First-principles data

| Formula | Space group | System | Theory | Remark | Result |
|---|---|---|---|---|---|
| amorphous GeSe2 | - | one CH4 molecule, at one cell's lowest site, centred 3.45 Å from the nearest atom of the undisturbed glass, closest contact H to Se 2.98 Å | r2SCAN+rVV10 | not checked against measurements; a learned potential made the glass | E_sol (vs. free gas, < 0 if bound) -0.29 eV; solution-energy zero-point correction ΔE_ZPE 0.03 eV |
| interstitial B in amorphous Ru50Ti50 | - | geometry-optimized from the largest cavities, site average | PBEsol on r2SCAN geometries | not checked against measurements; a learned potential made the glass; an estimate, as the glass settled further at some sites | E_sol vs. bulk B -0.80 eV; solution energy at the transition state of the lowest-barrier hop (bulk B reference) 0.09 eV |
| TiSi | Pnma | Al on Ti's site, rich limits set by the pure elements or spontaneous vacancies, ignoring other compounds | optB86b-vdW on r2SCAN geometries | not checked against measurements | Al impurity formation energy in the Ti-rich limit, referenced to bulk Al 2.74 eV; Al impurity formation energy in the Si-rich limit, referenced to bulk Al 1.19 eV |
| pentatitanium trisilicide | #193 | Cd at an interstitial site | RPBE on r2SCAN geometries | not checked against measurements; it pushes an atom of Si off its site | Cd defect formation energy (reference: elemental bulk Cd) 2.43 eV |
| RuTi | #221 | Y incorporated on the Ti sublattice, Δμi ≤ 0 and vacancy E_f ≥ 0 as the only bounds on the rich limits, no limits from other compounds | optB86b-vdW on r2SCAN geometries | not checked against measurements | Y impurity formation energy in the Ru-rich limit, referenced to bulk Y 0.17 eV; Y impurity formation energy in the Ti-rich limit, referenced to bulk Y 1.70 eV |
| tungsten | #223 | Ag on a lattice site, lowest-energy inequivalent site | RPBE on r2SCAN geometries | not checked against measurements | Ag defect formation energy (reference: elemental bulk Ag) 2.22 eV |
| zirconium disilicide | #63 | Nb incorporated on the Zr sublattice, Δμi ≤ 0 and vacancy E_f ≥ 0 as the only bounds on the rich limits, no limits from other compounds | r2SCAN meta-GGA | not checked against measurements | Nb impurity formation energy in the Zr-rich limit, referenced to bulk Nb 0.60 eV; Nb impurity formation energy in the Si-rich limit, referenced to bulk Nb -0.98 eV |
| niobium nitride | #187 | oxygen trapped by the nitrogen vacancy, O with 6 Nb and 2 N neighbors, incl. vacancy formation, μ_O from H2O with H2 released, μ_N from pure N | RPBE on rescaled r2SCAN geometries | not checked against measurements | solution energy without ZPE correction 1.17 eV; E_sol incl. r2SCAN ZPE 0.96 eV |
| interstitial Ir in amorphous Zr2Al2O7 | - | q = +1 e, Fermi level in mid-gap, arithmetic mean over the global-minimum sites of the cells | HSE06 on r2SCAN geometries | not checked against measurements; a learned potential made the glass | dissolution energy with respect to a free Ir atom -3.93 eV |
| Ti2AlC | P63/mmc | Nb on Ti's site | optB86b-vdW on r2SCAN geometries | not checked against measurements | dissolution energy of Nb with elemental bulk Nb and Ti as reference states 0.26 eV |
| ScAl | Pm-3m | Be on Al's site, rich limits set by the pure elements or spontaneous vacancies, ignoring other compounds | r2SCAN meta-GGA | not checked against measurements | Be impurity formation energy in the Sc-rich limit, referenced to bulk Be -0.23 eV; Be impurity formation energy in the Al-rich limit, referenced to bulk Be 0.75 eV |
| tungsten disilicide | #139 | Pd incorporated on the Si sublattice, Δμi ≤ 0 and vacancy E_f ≥ 0 as the only bounds on the rich limits, no limits from other compounds | optB86b-vdW on r2SCAN geometries | not checked against measurements; may not be converged with the cell's size | Pd impurity formation energy in the W-rich limit, referenced to bulk Pd 1.19 eV; Pd impurity formation energy in the Si-rich limit, referenced to bulk Pd 1.65 eV |
| titanium | #194 | Cr at an interstitial site | PBEsol on r2SCAN geometries | not checked against measurements | Cr defect formation energy (reference: elemental bulk Cr) 1.94 eV |
| rhodium silicide | #62 | Ge at an interstitial site | optB86b-vdW on r2SCAN geometries | not checked against measurements; it pushes an atom of Si off its site | Ge defect formation energy (reference: elemental bulk Ge) 2.78 eV |
| amorphous As2Se3 | - | one NH3 molecule, at one cell's lowest site, centred 1.93 Å from the nearest atom of the undisturbed glass, closest contact N to As 2.05 Å | r2SCAN+rVV10 | not checked against measurements; a learned potential made the glass; bonds of the glass change | E_sol (vs. free gas, < 0 if bound) -0.74 eV; solution-energy zero-point correction ΔE_ZPE 0.12 eV |
| purple plague | #225 | K incorporated on the Au sublattice, Δμi ≤ 0 and vacancy E_f ≥ 0 as the only bounds on the rich limits, no limits from other compounds | PBEsol on r2SCAN geometries | not checked against measurements | K impurity formation energy in the Au-rich limit, referenced to bulk K 5.29 eV; K impurity formation energy in the Al-rich limit, referenced to bulk K 3.93 eV |
| an extra B atom in amorphous W4N | - | relaxed from the largest voids, mean over sites | PBEsol on r2SCAN geometries | not checked against measurements; a learned potential made the glass | E_sol vs. bulk B -0.12 eV |
| CoSi2 | Fm-3m | La on Co's site | optB86b-vdW on r2SCAN geometries | not checked against measurements | dissolution energy of La with elemental bulk La and Co as reference states 4.92 eV |
| Ta4N5 | #87 | Bi incorporated on the Ta sublattice | PBEsol on r2SCAN geometries | not checked against measurements | dissolution energy of Bi with elemental bulk Bi and Ta as reference states 7.78 eV |
| dititanium nitride | #136 | iodine trapped by the titanium vacancy, I in a Ti vacancy surrounded by 8 Ti and 2 N, N host atoms displaced from ideal sites, vacancy creation included, I supplied by HI decomposition to H2, removed Ti to pure Ti | RPBE on rescaled r2SCAN geometries | not checked against measurements | solution energy without ZPE correction 5.27 eV; E_sol incl. r2SCAN ZPE 5.29 eV |
| Hf | P63/mmc | Cl trapped at a vacancy, Cl next to 5 Hf, including the vacancy's formation, Cl taken from HCl with release of H2 | RPBE on rescaled r2SCAN geometries | not checked against measurements | solution energy without ZPE correction 1.95 eV; E_sol incl. r2SCAN ZPE 1.96 eV |
| Nb2N | P-31m | interstitial O, most stable site, O next to 6 Nb and 2 N, O taken from O2 gas | r2SCAN meta-GGA | not checked against measurements | solution energy without ZPE correction -2.69 eV; ZPE-corrected solution energy -2.66 eV |
| WN | Pm-3m | He trapped at a vacancy of N, He next to 5 N, including the vacancy's formation, He taken from He gas, removed N referred to the pure element | PBEsol on rescaled r2SCAN geometries | not checked against measurements; a site further from the vacancy may bind it more | solution energy without ZPE correction 4.57 eV; E_sol incl. r2SCAN ZPE 4.69 eV |
| amorphous GeO2 | - | one Ar atom, at one cell's lowest site, centred 3.25 Å from the nearest atom of the undisturbed glass, closest contact Ar to O 3.29 Å | PBE0-D3(BJ) on r2SCAN+rVV10 geometries | not checked against measurements; a learned potential made the glass | E_sol (vs. free gas, < 0 if bound) -0.24 eV |